β-Ga2O3 [C2/m], C on O's site, charge 0, on the O site with 3 Ga at 1.84 to 1.94 Å; r2SCAN meta-GGA (remark: such values missed their lab check, which had only other elements); initial-state Ga 2p binding-energy shift from the perfect crystal (mean over 2 atoms 1.9 Å from the defect's centre): -0.29 eV; initial-state Ga 2p binding-energy shift from the perfect crystal (one atom 2.0 Å from the defect's centre): -0.24 eV; initial-state Ga 2p binding-energy shift from the perfect crystal (mean over 2 atoms 2.9 Å from the defect's centre): 0.43 eV; initial-state Ga 2p binding-energy shift from the perfect crystal (one atom 3.1 Å from the defect's centre): 0.33 eV